DFT results

## WTe2, isolated sheet
RPBE results
electron affinity (EA): 3.31 eV

## (010)-oriented SnGeO4 surface [Cmmm, orthorhombic], thickness t = 6.6 Å
PBE results
electron affinity (EA): 6.29 eV

## (11-20)-oriented NaBiS2 surface [R-3m, rhombohedral], thickness t = 4.1 Å
PBE+D3(BJ) results
electron affinity (EA): 2.35 eV

## (11-20)-oriented Mg4SSe3 surface [P-6m2, hexagonal], thickness t = 6.7 Å
r²SCAN results
electron affinity (EA): 2.80 eV

## Ga2AlAs2Sb [Imm2], (010) surface, 4.1 Å film
LAK results
electron affinity (EA): 3.67 eV

## (001)-oriented scheelite HfGeO4 surface, thickness t = 5.2 Å
HSE06@PBE results
electron affinity (EA): 3.43 eV

## MnP2GeSe6, isolated sheet
HSE06 results
electron affinity (EA): 3.81 eV

## Mg5ZnO6 [P31m], (10-10) surface, 9.9 Å film
PBE results
electron affinity (EA): 2.82 eV

## AlTaN2O [Cc], (010) surface, 6.1 Å film
r²SCAN results
electron affinity (EA): 3.46 eV

## zinc-blende GaAs [F-43m], (110) surface, 10.0 Å film
LDA results
electron affinity (EA): 4.42 eV
experiment: electron affinity = 4.07 eV (single crystal, (110) face, photoelectric threshold minus gap)

## (11-20)-oriented CdHfO3 surface [R3c, rhombohedral], thickness t = 5.5 Å
PBE results
electron affinity (EA): 3.81 eV

## (11-20)-oriented Al2PSb surface [P3m1, trigonal], thickness t = 8.2 Å
revPBE results
electron affinity (EA): 3.75 eV

## ZnPbCl6, isolated sheet
rSCAN results
electron affinity (EA): 6.30 eV

## BN [Fmm2, orthorhombic], isolated sheet, 2-layer-thick film
revPBE results
electron affinity (EA): 1.46 eV
experiment: BN (cubic, F-43m): electron affinity = -0.3 eV

## (110)-oriented B2 CsBr surface, thickness t = 12.0 Å
r2SCAN+D3(BJ) results
electron affinity (EA): 0.69 eV

## ferroelectric LiTaO3 [R3c], (11-20) surface, 5.1 Å film
PBEsol results
electron affinity (EA): 2.48 eV

## rhombohedral Bi2Te3 [R-3m], sheet, 1 layer
PBE+D3(BJ) results
electron affinity (EA): 4.32 eV
experiment: Bi2Te3 (R-3m): electron affinity = 5.2 eV

## (001)-oriented CaC2-type BaO2 surface, thickness t = 13.5 Å
PBEsol results
electron affinity (EA): 2.30 eV

## Sb3Ga3Se6Te2S, isolated sheet
PBE results
remark: doubtful
electron affinity (EA): 4.27 eV

## WMoO4 [Cm, monoclinic], isolated sheet, 2-layer-thick film
PBE results
electron affinity (EA): 5.41 eV

## (111)-oriented cubic SrF2 surface [Fm-3m, cubic], thickness t = 10.0 Å
PBEsol results
electron affinity (EA): 1.28 eV

## PbSnSeTe [R3m], (11-20) surface, 6.6 Å film
PBE results
electron affinity (EA): 4.00 eV

## Cs2SiF6 [Fm-3m], (110) surface, 6.3 Å film
r²SCAN results
electron affinity (EA): 0.71 eV

## (0001)-oriented InCu3O2 surface [R-3m, rhombohedral], thickness t = 13.0 Å
PBE+D3 results
electron affinity (EA): 3.98 eV

## (100)-oriented Ta2O5 surface [Cmmm, orthorhombic], thickness t = 5.8 Å
PBEsol results
electron affinity (EA): 3.93 eV
experiment: Ta2O5 (phase not stated): electron affinity = 3.3 eV

## Na2TaNbO6 [R-3], (11-20) surface, 8.2 Å film
PBE results
electron affinity (EA): 3.98 eV

## (001)-oriented B1 LiCl surface, thickness t = 7.6 Å
PBE+D3(BJ) results
electron affinity (EA): 0.53 eV

## Ge2CO2 [I-4m2, tetragonal], isolated sheet, 2-layer-thick film
PBE+D3(BJ) results
electron affinity (EA): 5.90 eV

## LaAlTe3 [I-4m2], (100) surface, 8.8 Å film
PBE+D3(BJ) results
electron affinity (EA): 5.11 eV

## (11-20)-oriented MgZnO2 surface [P3m1, trigonal], thickness t = 6.5 Å
PBEsol results
electron affinity (EA): 3.59 eV

## (010)-oriented Ge5Si surface [Imm2, orthorhombic], 12.0 Å thick hydrogen-passivated film
PBE results
electron affinity (EA): 3.69 eV

## alpha-quartz SiO2 [P3221], (0001) surface, 9.1 Å film
PBEsol+D3 results
electron affinity (EA): 4.63 eV
experiment: SiO2 (phase not stated): electron affinity = 0.9 eV